Computed values

crystal & space group & system & observed & functional & remark & result \\
\hline
LaScTa₂O₈ & C222, orthorhombic & - & - & DFT-PBEsol & - & ΔEf -3.2 eV/atom \\
ordered AlAs₀.₅Sb₀.₅ & R3m, rhombohedral & neutral arsenic on the antimony site, 28-site supercell & - & revPBE+D3(BJ) & - & theoretical maximum gap around the Fermi energy 0.696 eV; theoretical HOMO-LUMO energy gap ΔEHL 0.696 eV \\
TiSeTe & P3m1, trigonal & free-standing 2D crystal, number of layers: 2 & - & PBE+D3(BJ) & - & DOS near EF (about ±0.2 eV) 0.427 states/eV per atom \\
NbCoPb & F4̄3m, cubic & - & - & r²SCAN+rVV10 & - & theoretical min. direct gap 1.464 eV \\
TiVC2 & P4/mmm & (110) surface, 10.5 Å film & - & DFT-r2SCAN & - & workfunction 4.1 eV \\
alumina(112̄0) & R3̄, rhombohedral & d_slab = 4.8 Å & bulk Al2O3 (sapphire, R-3c): band gap = 9.0 eV & HSE06@PBE & - & theoretical min. direct gap 5.199 eV \\
ordered Hf₀.₅Ti₀.₅IrSi₂ & Pm, monoclinic & neutral hafnium vacancy defect, relative to the pure elements, supercell of 32 atoms & - & DFT-PBE & doubtful: it includes the strain energy of another functional's geometry & E_form 1.1 eV \\
2H-WSSe & - & free-standing 2D crystal, 1 ML & - & PBE+D3(BJ) & doubtful & ionization energy 5.0 eV \\
Al₂InGa₃AsN₅ & P3, trigonal & - & - & DFT-PBEsol & - & harmonic average of the effective mass of holes over crystal directions 0.693 m_0; VRH shear modulus G 80.90 GPa; Young's modulus (Voigt–Reuss–Hill average) 206.3 GPa; highest phonon frequency at q = 0 for the cell used in the calculation 636.2 1/cm; mixing enthalpy with respect to P31m Al₂InGa₃As₆ and P31m Al₂InGa₃N₆ 107.2 meV per atom; Voigt-Reuss-Hill Poisson ratio ν_VRH 0.275 \\
Ge2SiN4 & Cc & Ga substituting for Ge (site 1 of 2), 1 in 8 & - & DFT-PBEsol & - & theoretical maximum gap around the Fermi energy 2.512 eV; theoretical HOMO-LUMO energy gap ΔEHL 0.000 eV \\
PdCoOS & R3m & F substituting for O, 1 in 7 & - & DFT-PBEsol & - & substitutional energy -0.7 eV \\
orthorhombic nickel germanide(100) & Pnma, orthorhombic & d_slab = 8.0 Å & - & r²SCAN+rVV10 & - & γ_surf 2.2 J/m^2 \\
orthorhombic thallium iodide & - & free-standing 2D crystal, 1 ML & TlI (Cmcm): ionisation energy = 5.6 eV (p-type) & DFT (LDA) & - & ionization energy 5.5 eV \\
HfVS4 & C2/m & neutral S vacancy (next to 2 Hf and 1 V), 36-atom cell & - & PBE+D3(BJ) & - & DOS near EF (about ±0.4 eV) 0.438 states/eV per atom; spin polarization around the Fermi energy 73.43 %; net spin magnetisation per cell 7.974 μB; largest on-site spin moment 1.267 μB \\
TiWRu₂(110) & P4/mmm, tetragonal & d_slab = 10.4 Å & - & DFT-PBE & - & workfunction 4.6 eV \\
YSc3InN5 & I4mm & C substituting for N (next to 2 Sc and 4 Y), 1 in 25 & - & DFT-r2SCAN & doubtful: it includes the strain energy of another functional's geometry & substitutional energy 4.3 eV \\
silver indium telluride(110) & I4̄2d, tetragonal & d_slab = 6.7 Å & - & DFT (LDA) & - & electron affinity 4.7 eV \\
In₂AlP₃(010) & Cc, monoclinic & d_slab = 10.5 Å & - & DFT-r2SCAN & - & ionization energy 5.5 eV \\
Ga₃Te₂Se & C2/m, monoclinic & free-standing 2D crystal, number of layers: 2 & - & PET-OMAD-S+D3(BJ) (machine-learned potential) & - & cleavage energy Ecl 0.5 J/m^2 \\
Fe₄Co₆MnNi₅ & Fmmm, orthorhombic & - & - & MEAM (force field) & - & cell volume per atom 11 Å3/atom \\
ZrMoN₂(112̄0) & P6̄m2, hexagonal & d_slab = 8.9 Å & - & PET-MAD-S 1.6 (machine-learned potential) & - & γ_surf 1.7 J/m^2 \\
GeC₃ & P4̄m2, tetragonal & - & - & GFN1-xTB (tight binding) & - & bulk modulus B 291 GPa \\
BeZnO2 & P3m1 & Cd substituting for Zn, 1 in 9 & - & PBEsol+D3 & doubtful: it includes the strain energy of another functional's geometry & substitutional energy 1.9 eV \\
ordered Hf₀.₈Ti₀.₂C(100) & C2/m, monoclinic & d_slab = 9.3 Å & - & PET-MAD-S 1.6 (machine-learned potential) & - & γ_surf 4.2 J/m^2 \\